PBEsol gives C_N (site 2 of 2) in phenacite-type Ge₃N₄ (on 1 of 16 sublattice sites) a net spin moment of the cell of 1 μB and a largest spin moment on one atom of 0.241 μB.
GLLB-SC predicts that Mo3Se5S [Cm] has a hole mass (harmonic mean over directions) of 0.854 m_e.
PBEsol predicts that the (112̄0) surface plane of yttrium scandium aluminum nitride YScAl₂N₄ [R3̄m, no. 166] (7.8 Å thick) has a surface energy of 2.40 J/m2.
LAK gives O_N (next to 2 Mo and 4 Ta) in tantalum molybdenum nitride TaMoN₂ [Pmm2, no. 25] (25% O-doped) a density of states within about 0.4 eV of the Fermi level of 0.477 states/eV per atom.
LDA predicts that Al1 As1 Bi1 Ga1(112̄0) [R3m, no. 160] (12.6 Å thick) has a mean distance to the nearest neighbour of 2.507 Å, a distance between the film's outermost nuclei of 11.71 Å and a shortest distance between two atoms of 2.423 Å.
HSE06 predicts that Bi1 S3 Sb1 [Cm, no. 8] has a theoretical smallest direct gap of 1.242 eV.
mBJ predicts that N_O (site 3 of 3) in double perovskite Sr₂CaTeO₆ (8.33% N-doped) has a net spin moment of the cell of 1 μB and a largest spin moment on one atom of 0.588 μB.
PBE predicts that the cobalt platinum nickel silicide CoPtNi₂Si₄ [P2₁/m, no. 11] has a density of states within about 0.4 eV of the Fermi level of 0.311 states/eV per atom.
LAK gives ordered AlSb₀.₂₅As₀.₇₅ [P4̄3m, no. 215] a hole mass (harmonic mean over directions) of 0.248 m_e, a shear modulus (Hill average) of 43.59 GPa, a Young's modulus (Hill average) of 107.2 GPa, a highest zone-centre vibration of the computed cell of 393.1 cm⁻¹ and an energy of mixing from AlAs and AlSb in the F-43m structure of 37.19 meV/atom.
LDA gives ilmenite MgTiO₃(0001) (4.6 Å thick) an ionization energy of 5.16 eV.
SevenNet-l3i5 (machine-learned potential) predicts that YNi₂Rh₃ intermetallic [Cmmm, no. 65] has a shear modulus (Hill average) of 61.46 GPa, a Young's modulus (Hill average) of 164.9 GPa, a highest zone-centre vibration of the computed cell of 283.0 cm⁻¹, a Poisson's ratio (Hill average) of 0.342, a longitudinal speed of sound in a polycrystal of 5.359 km/s and a transverse speed of sound in a polycrystal of 2.630 km/s.
PBE gives the (001) surface plane of iron boride FeB [Cmcm, no. 63] (5.9 Å thick) a density of states within about 0.2 eV of the Fermi level of 0.765 states/eV per atom, a spin polarisation near the Fermi level of -50.62 % and a largest spin moment on one atom of 1.683 μB.
LDA gives neutral V_Ge (next to 1 C) in C1 Ge3 [P3m1, no. 156] (supercell of 36 atoms, under germanium-rich conditions) a defect formation energy of -0.64 eV.
PBE predicts that neutral Alᵢ in WAl₁₂ intermetallic [Im3̄, no. 204] (26-site supercell) has a largest shift of a host atom of 0.609 Å.
GLLB-SC gives S5 Se1 W3 [Cm, no. 8] a hole mass (harmonic mean over directions) of 0.728 m_e.
PBEsol gives a 2D sheet of Mo3 Se4 Te2 an ionization energy of 5.13 eV.
PET-OMAD-S (machine-learned potential) gives ordered Sn₀.₁Ge₀.₁Si₀.₈ [P1, no. 1] an energy of formation of 0.04 eV/atom.
PBEsol predicts that Zn_Cu (next to 4 Co, 4 Cu and 4 Fe) in Fe₂Co₃Cu₃ intermetallic [P4mm, no. 99] (16.7% Zn-doped) has a lattice constant a of 3.589 Å, a lattice constant c of 6.872 Å, a mean distance from the doped site to its 12 nearest neighbours of 2.515 Å and a change in volume per atom of 0.794 %.
PBE predicts that Ge_Si (3-fold site) in ordered Si₀.₅Sn₀.₅ [Ama2, no. 40] (on 1 of 16 sublattice sites) has a density of states within about 0.4 eV of the Fermi level of 0.393 states/eV per atom.
MACE-MPA-0 (machine-learned potential) gives N substituting for C (site 3 of 6) in ZrNb3Si2C6 [P3m1] (1 in 18) a substitution energy of -1.84 eV.
HSE06@PBE predicts that the (112̄0) surface plane of cadmium magnesium sulfide Cd₂MgS₃ [P3m1, no. 156] (8.2 Å thick) has a theoretical band gap of 3.10 eV.
PBEsol predicts that the (010) surface plane of CuIn₂ intermetallic [C2/m, no. 12] (5.2 Å thick) has a work function of 4.27 eV.
PBE predicts that a slab model of the (100) surface of Co1 Ge1 Ir1 Si1 (~14 Å thick, indexed on the ordered crystal's axes, outermost Ge replaced by Pd) has a work function of 4.73 eV.
PBE predicts that neutral V_O (2-fold site) in barium lead niobium oxide BaPbNb₂O₆ [P4/mmm, no. 123] (40-site supercell) has a density of states within about 0.4 eV of the Fermi level of 0.263 states/eV per atom.